crystal  space group  functional  result  experimental value
Ba3ThSe7  Imm2  r2SCAN+rVV10 shifted to the HSE06 gap  refractive index at long wavelengths 2.44; electronic permittivity 5.96; refractive index at 589 nm 2.68; birefringence at long wavelengths 0.110; birefringence at 589 nm 0.080; onset of direct absorption at 1 per μm 2.15 eV  -
Mn2O3  P-1  r2SCAN+U shifted to the HSE06 gap  refractive index at long wavelengths 2.35; electronic permittivity 5.53; refractive index at 589 nm 2.58; birefringence at long wavelengths 0.106; birefringence at 589 nm 0.150; onset of direct absorption at 1 per μm 2.67 eV  Mn2O3 (phase not stated): refractive index = 2.33 (at 589 nm)
CdZrBr6  P-31c  r2SCAN+rVV10 shifted to the HSE06 gap  refractive index at long wavelengths 2.07; electronic permittivity 4.27; refractive index at 589 nm 2.16; birefringence at long wavelengths 0.032; birefringence at 589 nm 0.042; Abbe number 14  -
Bi2NiF8  C2/m  r2SCAN+U+rVV10 shifted to the HSE06 gap  refractive index at long wavelengths 1.78; electronic permittivity 3.18; refractive index at 589 nm 1.81; birefringence at long wavelengths 0.091; birefringence at 589 nm 0.093; Abbe number 46  -
Sr2InZrS5  Cmc21  r2SCAN shifted to the HSE06 gap  refractive index at long wavelengths 3.18; electronic permittivity 10.1; refractive index at 589 nm 2.31; birefringence at long wavelengths 1.085; birefringence at 589 nm 1.341; onset of direct absorption at 1 per μm 0.72 eV  -
RbCa2NpO6  R3  r2SCAN shifted to the HSE06 gap  refractive index at long wavelengths 1.93; electronic permittivity 3.71; refractive index at 589 nm 1.99; birefringence at long wavelengths 0.022; birefringence at 589 nm 0.025; Abbe number 20  -
FrNa2F3  I4/mmm  r2SCAN shifted to the HSE06 gap+SOC  refractive index at long wavelengths 1.48; electronic permittivity 2.19; refractive index at 589 nm 1.49; birefringence at long wavelengths 0.013; birefringence at 589 nm 0.014; Abbe number 74  -
C10H16Ag2I4N4  P-1  r2SCAN+rVV10 shifted to the HSE06 gap  refractive index at long wavelengths 1.88; electronic permittivity 3.54; refractive index at 589 nm 1.93; birefringence at long wavelengths 0.125; birefringence at 589 nm 0.136; Abbe number 24  -
Tl2NiNp3O12  C2/m  r2SCAN shifted to the HSE06 gap  refractive index at long wavelengths 2.18; electronic permittivity 4.75; refractive index at 589 nm 2.28; birefringence at long wavelengths 0.031; birefringence at 589 nm 0.049; onset of direct absorption at 1 per μm 2.60 eV  -
Cs3CaSn2Br9  P-3m1  r2SCAN+rVV10 shifted to the HSE06 gap  refractive index at long wavelengths 2.02; electronic permittivity 4.08; refractive index at 589 nm 2.17; birefringence at long wavelengths 0.004; birefringence at 589 nm 0.005; onset of direct absorption at 1 per μm 2.73 eV  -
PbTcF6  C2/m  r2SCAN shifted to the HSE06 gap  refractive index at long wavelengths 1.60; electronic permittivity 2.56; refractive index at 589 nm 1.62; birefringence at long wavelengths 0.014; birefringence at 589 nm 0.015; Abbe number 39  -
CsRbGeI4  I4mm  r2SCAN+rVV10 shifted to the HSE06 gap  refractive index at long wavelengths 2.47; electronic permittivity 6.10; refractive index at 589 nm 2.75; birefringence at long wavelengths 0.501; birefringence at 589 nm 0.709; onset of direct absorption at 1 per μm 1.31 eV  -
NH4H2PO3  P21/c  r2SCAN+rVV10 shifted to the HSE06 gap  refractive index at long wavelengths 1.55; electronic permittivity 2.40; refractive index at 589 nm 1.56; birefringence at long wavelengths 0.044; birefringence at 589 nm 0.045; Abbe number 74  -
C8H24N6NiO4  P-1  r2SCAN+rVV10 shifted to the HSE06 gap  refractive index at long wavelengths 1.62; electronic permittivity 2.62; refractive index at 589 nm 1.64; birefringence at long wavelengths 0.130; birefringence at 589 nm 0.139; Abbe number 44  -
K3Tb3ThSe8  R-3m  r2SCAN+rVV10 shifted to the HSE06 gap  refractive index at long wavelengths 2.29; electronic permittivity 5.24; refractive index at 589 nm 2.45; birefringence at long wavelengths 0.168; birefringence at 589 nm 0.231; Abbe number 10  -
Tl3UNp2S6  C2/m  r2SCAN+rVV10 shifted to the HSE06 gap  refractive index at long wavelengths 3.13; electronic permittivity 9.82; refractive index at 589 nm 2.71; birefringence at long wavelengths 0.655; birefringence at 589 nm 0.739; onset of direct absorption at 1 per μm 1.14 eV  -
δ-Er2S3  P21/m  r2SCAN shifted to the HSE06 gap  refractive index at long wavelengths 2.44; electronic permittivity 5.97; refractive index at 589 nm 2.58; birefringence at long wavelengths 0.031; birefringence at 589 nm 0.046; onset of direct absorption at 1 per μm 3.08 eV  -
K3Ce2TiS6  C2/m  r2SCAN+rVV10 shifted to the HSE06 gap  refractive index at long wavelengths 2.13; electronic permittivity 4.56; refractive index at 589 nm 2.30; birefringence at long wavelengths 0.169; birefringence at 589 nm 0.348; onset of direct absorption at 1 per μm 2.26 eV  -
K2Na2Eu4Ta2O13  C2/c  r2SCAN shifted to the HSE06 gap  refractive index at long wavelengths 1.85; electronic permittivity 3.44; refractive index at 589 nm 1.90; birefringence at long wavelengths 0.026; birefringence at 589 nm 0.035; Abbe number 21  -
CeH2CP2O6  C2/m  r2SCAN+U shifted to the HSE06 gap  refractive index at long wavelengths 1.88; electronic permittivity 3.53; refractive index at 589 nm 1.96; birefringence at long wavelengths 0.106; birefringence at 589 nm 0.130; Abbe number 11  -
Cs3InBi2  Ibam  r2SCAN shifted to the HSE06 gap+SOC  refractive index at long wavelengths 3.22; electronic permittivity 10.4; refractive index at 589 nm 3.05; birefringence at long wavelengths 0.354; birefringence at 589 nm 0.461; onset of direct absorption at 1 per μm 0.51 eV  -
KNaCuCl3  Cmcm  r2SCAN shifted to the HSE06 gap  refractive index at long wavelengths 1.67; electronic permittivity 2.78; refractive index at 589 nm 1.69; birefringence at long wavelengths 0.019; birefringence at 589 nm 0.024; Abbe number 40  -
Fr2CaAt4  I4/mmm  r2SCAN shifted to the HSE06 gap+SOC  refractive index at long wavelengths 1.95; electronic permittivity 3.81; refractive index at 589 nm 2.05; birefringence at long wavelengths 0.006; birefringence at 589 nm 0.005; Abbe number 11  -
ZnFeO(AsO4)  P212121  r2SCAN+U shifted to the HSE06 gap  refractive index at long wavelengths 1.90; electronic permittivity 3.60; refractive index at 589 nm 1.96; birefringence at long wavelengths 0.096; birefringence at 589 nm 0.120; Abbe number 19  -
BaMoCl6  R-3  r2SCAN+U+rVV10 shifted to the HSE06 gap  refractive index at long wavelengths 2.01; electronic permittivity 4.05; refractive index at 589 nm 2.14; birefringence at long wavelengths 0.003; birefringence at 589 nm 0.171; onset of direct absorption at 1 per μm 1.61 eV  -
RbGdFeO3  P21/m  r2SCAN+U shifted to the HSE06 gap  refractive index at long wavelengths 1.90; electronic permittivity 3.62; refractive index at 589 nm 1.97; birefringence at long wavelengths 0.178; birefringence at 589 nm 0.232; onset of direct absorption at 1 per μm 2.66 eV  -
Ag3(PF6)Br2  C2/m  r2SCAN shifted to the HSE06 gap  refractive index at long wavelengths 1.77; electronic permittivity 3.12; refractive index at 589 nm 1.80; birefringence at long wavelengths 0.096; birefringence at 589 nm 0.109; Abbe number 30  -
C4H3FN2O2  P21/c  r2SCAN+rVV10 shifted to the HSE06 gap  refractive index at long wavelengths 1.75; electronic permittivity 3.07; refractive index at 589 nm 1.80; birefringence at long wavelengths 0.521; birefringence at 589 nm 0.590; Abbe number 22  -
Ac(CN2)Br  P21/m  r2SCAN shifted to the HSE06 gap  refractive index at long wavelengths 2.06; electronic permittivity 4.23; refractive index at 589 nm 2.11; birefringence at long wavelengths 0.394; birefringence at 589 nm 0.436; Abbe number 31  -
NaBiMgS3  P21/m  r2SCAN shifted to the HSE06 gap+SOC  refractive index at long wavelengths 2.88; electronic permittivity 8.31; refractive index at 589 nm 3.51; birefringence at long wavelengths 0.242; birefringence at 589 nm 0.505; onset of direct absorption at 1 per μm 1.77 eV  -
Ca5VO6  C2/m  r2SCAN+U shifted to the HSE06 gap  refractive index at long wavelengths 1.92; electronic permittivity 3.70; refractive index at 589 nm 1.97; birefringence at long wavelengths 0.004; birefringence at 589 nm 0.005; Abbe number 25  -
AuNbF10  P-1  r2SCAN+rVV10 shifted to the HSE06 gap  refractive index at long wavelengths 1.70; electronic permittivity 2.90; refractive index at 589 nm 1.74; birefringence at long wavelengths 0.022; birefringence at 589 nm 0.024; Abbe number 29  -